r²SCAN gives the Mn-doped Σ17(530)[001] symmetric tilt grain boundary in bcc Mo (sitting substitutionally on Mo positions, solute excess counted as 3.46 solute atoms per nm²) (remark: the functionals differ on the solute's moment) a magnetic moment at the Mn solute site of 2.81 μB.